First-principles data

Task: estimate the DFT (r2SCAN) result for Np3ZrP4 (Cmmm).
Answer: nearest neighbours (Zr–P) 2.72 Å and nearest neighbours (Np–P) 2.81 Å

Task: estimate the r2SCAN+rVV10 result for the 119Sn Mössbauer spectrum of rhombohedral BiSn₂Zn (R3m).
Answer: mean isomer shift against CaSnO3 or SnO2 2.61 mm/s

Task: estimate the DFT (r2SCAN) result for monoclinic AgO₅PaSi (C2/c).
Answer: mean Bader basin volume (Ag) 21.7 Å³, mean Bader basin volume (Pa) 15.7 Å³, mean Bader basin volume (Si) 2.9 Å³ and mean Bader basin volume (O) 16.1 Å³

Q: What does DFT (r2SCAN) give for tetragonal AgMg₂Pd (P4/mmm)?
A: The resistivity times mean free path along worst axis is 9.35 ×10⁻¹⁶ Ω m².

Q: What does r2SCAN+rVV10 give for orthorhombic CsHgTe (Immm)?
A: The energy above hull is 20 meV/atom, the cohesive energy is 2.12 eV/atom, the density is 6.39 g/cm³ and the formation energy with spin-orbit coupling is -0.789 eV/atom.

Q: What does r2SCAN+U give for triclinic AgCrF₆ (P-1)?
A: The mean Bader charge (Ag) is 1.34 e, the mean Bader charge (Cr) is 2.34 e and the mean Bader charge (F) is -0.61 e.

Q: What does r2SCAN+U give for monoclinic Br₆NaU (C2)?
A: The electron density of states mass is 19 m_e, the effective density of conduction states at 300 K is 2.1e+21 per cm³, the distance to the next conduction band of its spin is 0.00 eV, the hole mass is 3.2 m_e, the hole density of states mass is 4.1 m_e and the effective density of valence states at 300 K is 2.1e+20 per cm³.

Q: What does r2SCAN+rVV10 give for Nb2MoS6 (C2/m)?
A: The permittivity at 633 nm (ε1) is 9.8 and the permittivity at 633 nm (ε2) is 14.

Task: estimate the DFT (r2SCAN) result for stannite-type Cu₂MnSe₄Sn.
Answer: field gradient Vzz (Cu) -0.71 ×10²¹ V/m², field gradient's asymmetry (Cu) 0.01, quadrupole coupling size (Cu) 3.78 MHz, highest NQR line (Cu) 1.89 MHz, field gradient Vzz (Mn) 0.48 ×10²¹ V/m² and field gradient's asymmetry (Mn) 0.03

Task: estimate the DFT (r2SCAN) result for orthorhombic CaGeZn (Pnma).
Answer: field gradient Vzz (Ca) 0.67 ×10²¹ V/m², field gradient's asymmetry (Ca) 0.52, quadrupole coupling size (Ca) 0.658 MHz, highest NQR line (Ca) 0.137 MHz, field gradient Vzz (Zn) 3.30 ×10²¹ V/m² and field gradient's asymmetry (Zn) 0.01

Task: estimate the r2SCAN+rVV10 result for C24H28Co2 (P-1).
Answer: shear modulus 6.5 GPa, Young's modulus 16.2 GPa, Poisson ratio 0.25, density 1.55 g/cm³, hydrostatic bulk modulus 10.9 GPa and universal anisotropy index 1.0

Task: estimate the DFT (r2SCAN) result for cubic Ba₈O₁₈Pt₄Y₃ (Pm-3m).
Answer: formation energy -2.54 eV/atom

Task: estimate the DFT (r2SCAN) result for orthorhombic AlPt₆Sc₅ (Immm).
Answer: nearest neighbours (Pt–Al) 2.72 Å and nearest neighbours (Sc–Pt) 2.78 Å

Q: What does r2SCAN+U give for Cr2Ti2O7 (C2/m)?
A: The hole mass (along b) is 1.5 m_e, the hole mass (at 4° from a) is 3.8 m_e and the hole mass (at 4° from the normal to the ab plane) is 25 m_e.

Task: estimate the hybrid DFT (HSE06) result for RbCaCrO4 (P21/m).
Answer: computed band gap 2.24 eV

Task: estimate the DFT (r2SCAN) result for LaYPt2 (Amm2).
Answer: states at the Fermi level 0.64 per eV per atom